{"compound": "WOF4(ads) → WOF3(ads) + F(ads) on WSi2(112) (tetragonal, Si termination, I precoverage 5.6 nm⁻²)", "system": "1.24 nm² cell", "method": "rev-vdW-DF2", "remark": "the layer has a lower arrangement that the search missed; the surface itself rearranges; the layer rearranges into a higher form than its reference, and a lower one may exist; may include a further rebuilding of the surface", "stretched W-F bond length in the TS geometry (bond breaking) [Å]": 2.60, "imaginary frequency of the transition state (magnitude, rigid slab) [cm⁻¹]": 40, "net Bader charge of the adsorbate at the transition state [e]": -0.74, "ZPE difference between transition state and initial state [eV]": -0.03}